First-principles data

crystal & space group & case & functional & work function [eV] & measured \\
\hline
Ta2NbW2Re4 & I4/mmm & (109) surface & r²SCAN & 4.77 & - \\
CaY4Cu4Zn & P4/m & (120) face & r²SCAN & 3.25 & - \\
Ag5Bi4Se4S5 & I4/mmm & (101) face & r2SCAN+rVV10 & 5.22 & - \\
ThZr2 & P6/mmm & (11-22) surface & r²SCAN & 3.37 & - \\
Ta4PtZn2 & Cmmm & (021) face & r²SCAN & 4.14 & - \\
TiWC2 & P63/mmc & (10-12) face & r²SCAN & 4.08 & - \\
SmRuGe & Pnma & (201) face & r²SCAN & 3.51 & - \\
Mn2CoAs3 & P63/mmc & (10-13) face & r²SCAN & 4.36 & - \\
Zr7N8 & R-3m & (0001) face & r²SCAN & 5.43 & - \\
LiIrAl2 & Fm-3m & (110) face & r²SCAN & 4.32 & - \\
Ir2TaO6 & P42/mnm & (110) face & r²SCAN & 5.72 & - \\
Y3Pd5 & Cmcm & (111) face & r²SCAN & 3.89 & - \\
PdAl2 & I4/mmm & (110) surface & r²SCAN & 4.36 & - \\
antiperovskite Sc3InN & - & (111) face & r²SCAN & 4.24 & - \\
ThAl2 & I41/amd & (112) surface & r²SCAN & 4.05 & - \\
Ti2TaO2N & Amm2 & (120) face & r²SCAN & 3.68 & - \\
MgTi6Ru7 & R-3 & (8-3-52) face & r²SCAN & 3.85 & - \\
Ti4CuGa11 & I4/mmm & (111) surface & r²SCAN & 4.41 & - \\
Ni2Mn2Th5N9 & Immm & (017) face & r2SCAN+rVV10 & 3.39 & - \\
ZrRhGe & Pnma & (101) face & r²SCAN & 3.74 & - \\
HfAl2 & Fd-3m & (100) face & r²SCAN & 3.84 & - \\
ReSeS & F-43m & (100) surface & r2SCAN+rVV10 & 5.00 & - \\
Zr2Ir & I4/mcm & (111) face & r²SCAN & 3.84 & - \\
Sc8C5 & C2/m & (11-1) face & r²SCAN & 3.18 & - \\
Cu3Ga & P63/mmc & (10-10) face & r2SCAN+rVV10 & 4.66 & - \\
Mg3Zr2S5 & P63/mmc & (10-12) face & r²SCAN & 3.91 & - \\
Ti2MnFe & Fm-3m & (331) face & r²SCAN & 3.97 & - \\
AgAsSe & Pnma & (100) face & r2SCAN+rVV10 & 4.71 & - \\
Ta2SiB2 & Pmmn & (001) face & r²SCAN & 4.43 & - \\
ZrGeSi & Cmcm & (010) surface & r²SCAN & 4.19 & - \\
epsilon-tungsten hemicarbide & - & (10-11) face & r²SCAN & 4.01 & W2C (phase not stated): work function = 4.58 eV (thermionic emission) \\
orthorhombic CaNbO3 & - & (001) face & r²SCAN & 2.81 & - \\